Ba2PbB6O12 (space group No. 148) by r2SCAN => barium electric field gradient (Vzz) 10.2 ×10²¹ V/m², EFG asymmetry parameter η at the Ba site 0.00, magnitude of e²qQ/h at the Ba site 58.5 MHz, Ba NQR frequency ν_NQR (highest line) 29.2 MHz, lead electric field gradient (Vzz) -14.2 ×10²¹ V/m², EFG asymmetry parameter η at the Pb site 0.00
orthorhombic Sc2W3O12 by r2SCAN => scandium electric field gradient (Vzz) 0.46 ×10²¹ V/m², EFG asymmetry parameter η at the Sc site 0.29, magnitude of e²qQ/h at the Sc site 2.45 MHz, Sc NQR frequency ν_NQR (highest line) 0.520 MHz
TlZnRuCl6 (space group No. 149) by r2SCAN+rVV10 => ruthenium electric field gradient (Vzz) -17.8 ×10²¹ V/m², EFG asymmetry parameter η at the Ru site 0.49, magnitude of e²qQ/h at the Ru site 199 MHz, Ru NQR frequency ν_NQR (highest line) 57.1 MHz, chlorine electric field gradient (Vzz) -13.8 ×10²¹ V/m², EFG asymmetry parameter η at the Cl site 0.90
V2CrGa2 (space group No. 12) by r2SCAN => chromium electric field gradient (Vzz) 2.20 ×10²¹ V/m², EFG asymmetry parameter η at the Cr site 0.67, magnitude of e²qQ/h at the Cr site 7.98 MHz, Cr NQR frequency ν_NQR (highest line) 4.28 MHz
MnAs3O9 (space group No. 20) by r2SCAN+U => manganese electric field gradient (Vzz) -5.87 ×10²¹ V/m², EFG asymmetry parameter η at the Mn site 0.21, magnitude of e²qQ/h at the Mn site 46.8 MHz, Mn NQR frequency ν_NQR (highest line) 13.9 MHz
LaNiGa2Al4 (space group No. 123) by r2SCAN => aluminum electric field gradient (Vzz) 2.34 ×10²¹ V/m², EFG asymmetry parameter η at the Al site 0.15, magnitude of e²qQ/h at the Al site 8.31 MHz, Al NQR frequency ν_NQR (highest line) 2.48 MHz
CaPd4Sn6 (space group No. 121) by r2SCAN => calcium electric field gradient (Vzz) 1.57 ×10²¹ V/m², EFG asymmetry parameter η at the Ca site 0.00, magnitude of e²qQ/h at the Ca site 1.54 MHz, Ca NQR frequency ν_NQR (highest line) 0.331 MHz, palladium electric field gradient (Vzz) 1.75 ×10²¹ V/m², EFG asymmetry parameter η at the Pd site 0.44
Zr4MnPd (space group P4/mcc) by r2SCAN => zirconium electric field gradient (Vzz) -6.22 ×10²¹ V/m², EFG asymmetry parameter η at the Zr site 0.72, magnitude of e²qQ/h at the Zr site 26.5 MHz, Zr NQR frequency ν_NQR (highest line) 7.33 MHz, manganese electric field gradient (Vzz) -1.64 ×10²¹ V/m², EFG asymmetry parameter η at the Mn site 0.00
Cu4AgAu7 (space group P-1) by r2SCAN => silver electric field gradient (Vzz) 2.86 ×10²¹ V/m², EFG asymmetry parameter η at the Ag site 0.41
Mn8Ge2B3 (space group No. 59) by r2SCAN => germanium electric field gradient (Vzz) 10.6 ×10²¹ V/m², EFG asymmetry parameter η at the Ge site 0.26, magnitude of e²qQ/h at the Ge site 50.3 MHz, Ge NQR frequency ν_NQR (highest line) 8.34 MHz
Sc4MgRh5 (space group No. 123) by r2SCAN => magnesium electric field gradient (Vzz) -0.07 ×10²¹ V/m², EFG asymmetry parameter η at the Mg site 0.00, magnitude of e²qQ/h at the Mg site 0.336 MHz, Mg NQR frequency ν_NQR (highest line) 0.101 MHz
Ta4InSiC2 (space group No. 187) by r2SCAN => carbon electric field gradient (Vzz) 0.02 ×10²¹ V/m²
Ca3AuGa3Sn2 (space group No. 189) by r2SCAN => calcium electric field gradient (Vzz) -0.97 ×10²¹ V/m², EFG asymmetry parameter η at the Ca site 0.18, magnitude of e²qQ/h at the Ca site 0.958 MHz, Ca NQR frequency ν_NQR (highest line) 0.205 MHz, gallium electric field gradient (Vzz) -3.82 ×10²¹ V/m², EFG asymmetry parameter η at the Ga site 0.18
Y3S2 (space group R-3c) by r2SCAN => yttrium electric field gradient (Vzz) 3.64 ×10²¹ V/m², EFG asymmetry parameter η at the Y site 0.79, sulfur electric field gradient (Vzz) -1.40 ×10²¹ V/m², EFG asymmetry parameter η at the S site 0.00, magnitude of e²qQ/h at the S site 2.35 MHz, S NQR frequency ν_NQR (highest line) 1.18 MHz
Hf3VRu2 (space group No. 123) by r2SCAN => vanadium electric field gradient (Vzz) 4.16 ×10²¹ V/m², EFG asymmetry parameter η at the V site 0.00, magnitude of e²qQ/h at the V site 5.23 MHz, V NQR frequency ν_NQR (highest line) 1.12 MHz, ruthenium electric field gradient (Vzz) -3.12 ×10²¹ V/m², EFG asymmetry parameter η at the Ru site 0.00
LiRh(CO3)2 (space group No. 148) by r2SCAN => carbon electric field gradient (Vzz) 2.71 ×10²¹ V/m², EFG asymmetry parameter η at the C site 0.00, oxygen electric field gradient (Vzz) 12.4 ×10²¹ V/m², EFG asymmetry parameter η at the O site 0.86, magnitude of e²qQ/h at the O site 7.70 MHz, O NQR frequency ν_NQR (highest line) 2.08 MHz
SrMg14NiO16 (space group Pmmm) by r2SCAN+U => strontium electric field gradient (Vzz) -14.5 ×10²¹ V/m², EFG asymmetry parameter η at the Sr site 0.13, magnitude of e²qQ/h at the Sr site 107 MHz, Sr NQR frequency ν_NQR (highest line) 17.8 MHz, nickel electric field gradient (Vzz) -10.7 ×10²¹ V/m², EFG asymmetry parameter η at the Ni site 0.05
KCa2ReN4 (space group Pmn21) by r2SCAN => potassium electric field gradient (Vzz) 1.36 ×10²¹ V/m², EFG asymmetry parameter η at the K site 0.86, magnitude of e²qQ/h at the K site 1.99 MHz, K NQR frequency ν_NQR (highest line) 1.11 MHz, calcium electric field gradient (Vzz) -3.30 ×10²¹ V/m², EFG asymmetry parameter η at the Ca site 0.41
Cu2CdGeTe2S2 (space group Fmm2) by r2SCAN => germanium electric field gradient (Vzz) -2.33 ×10²¹ V/m², EFG asymmetry parameter η at the Ge site 0.92, magnitude of e²qQ/h at the Ge site 11.0 MHz, Ge NQR frequency ν_NQR (highest line) 1.71 MHz, tellurium electric field gradient (Vzz) 45.8 ×10²¹ V/m², EFG asymmetry parameter η at the Te site 0.58
Sr2FeTcO6 (space group No. 87) by r2SCAN+U => strontium electric field gradient (Vzz) -2.43 ×10²¹ V/m², EFG asymmetry parameter η at the Sr site 0.00, magnitude of e²qQ/h at the Sr site 17.9 MHz, Sr NQR frequency ν_NQR (highest line) 2.99 MHz, iron electric field gradient (Vzz) 0.58 ×10²¹ V/m², EFG asymmetry parameter η at the Fe site 0.00
Y3Ru2Ag (space group P4/mmm) by r2SCAN => ruthenium electric field gradient (Vzz) 3.33 ×10²¹ V/m², EFG asymmetry parameter η at the Ru site 0.00, magnitude of e²qQ/h at the Ru site 37.0 MHz, Ru NQR frequency ν_NQR (highest line) 11.1 MHz, silver electric field gradient (Vzz) -3.82 ×10²¹ V/m², EFG asymmetry parameter η at the Ag site 0.00
Hf3Zr3FeSn2 (space group No. 189) by r2SCAN => hafnium electric field gradient (Vzz) -8.76 ×10²¹ V/m², EFG asymmetry parameter η at the Hf site 0.07, magnitude of e²qQ/h at the Hf site 714 MHz, Hf NQR frequency ν_NQR (highest line) 153 MHz, zirconium electric field gradient (Vzz) 6.21 ×10²¹ V/m², EFG asymmetry parameter η at the Zr site 0.63
FrRb5Zn2O5 (space group No. 8) by r2SCAN => francium electric field gradient (Vzz) 12.9 ×10²¹ V/m², EFG asymmetry parameter η at the Fr site 0.64
Ag2InGa (space group R-3m) by r2SCAN => silver electric field gradient (Vzz) -1.99 ×10²¹ V/m², EFG asymmetry parameter η at the Ag site 0.00, indium electric field gradient (Vzz) -5.57 ×10²¹ V/m², EFG asymmetry parameter η at the In site 0.00, magnitude of e²qQ/h at the In site 104 MHz, In NQR frequency ν_NQR (highest line) 17.3 MHz